Simulation summary

VCuAl2 (P4/mmm) / r2SCAN+rVV10 / average volume per atom 13.5 A^3/atom
La$_3$SnO$_6$ (No. 148) / HSE06 / computed direct gap E$_g$^dir 3.45 eV / computed band gap with SOC 3.32 eV / ρ 6.02 g/cm^3 / energy above the convex hull of competing phases 97 meV per atom
orthorhombic CaTiO$_3$, gap: G0W0, wavelength: 589, thickness: 500 / G0W0@r2SCAN / computed G0W0 band gap used for the scissor correction of the spectrum 4.24 eV; vs observed: band gap = 3.6 eV (approximate)
TlTmS2 (R-3m) / r2SCAN+rVV10 / ρ 7.29 g/cm^3 / energy above the convex hull of competing phases -46 meV per atom
HfVP (No. 62) / r2SCAN / compression modulus 195 GPa
CuMgInTe$_3$ (No. 8) / r2SCAN+rVV10 / heat of formation -0.54 eV per atom
chalcopyrite MgSnAs$_2$ (No. 122) / r2SCAN / optical dielectric constant calculated with r2SCAN 9.64
WTe4O5F20 (P-1) / DD-r2SCANH with spin-orbit coupling / computed energy gap 8.32 eV
CaB$_2$C$_6$ (No. 42) / HSE06 with spin-orbit coupling where it matters, over all directions / effective mass of electrons 0.27 mₑ
Np2NiIr3 (R-3m) / r2SCAN / spin polarization of the current (negative for minority spin) -5 % / ω$_p$,min over all directions 3.60 eV / plasma frequency maximized over polarization directions 3.66 eV / electron mean free path–resistivity product λρ_0 11.6 10⁻¹⁶ Ω m² / ρ × λ (best axis) 11.4 10⁻¹⁶ Ω m² / ρλ along the worst axis 11.7 10⁻¹⁶ Ω m²
NdPtAl (No. 62) / r2SCAN / heat of formation -1.15 eV per atom
Zr$_5$O$_2$N (No. 15) / r2SCAN / elongation of the equilibrium crystal shape 1.11 / ECS flatness 1.01 / surface area fraction of the dominant form on the equilibrium crystal shape 22.8 % / area-averaged γ of the equilibrium crystal shape (ECS) 1.81 J/m² / E$_{form}$ (5 nm NP) -1.723 eV per atom / sphericity (Wulff construction) 0.95
ZrSb$_2$ (No. 58), (211) face / r2SCAN / vacuum work function 4.30 eV
orthorhombic Cu$_3$AsS$_4$, (110) face / the study of adsorption in HSE06+D4 (starting from r2SCAN's structures) (remark: at this coverage) / E$_{ads}$(H) from HSE06+D4 0.52 eV
YRh$_{16}$Pt$_7$ (No. 8) / r2SCAN / G 119 GPa / modulus of elasticity in tension 309 GPa
Sc$_3$MoN$_4$ (No. 13), neutral N vacancy (V$_{N}$) / r2SCAN / net magnetic moment of the vacancy supercell relative to the pristine supercell 1 μB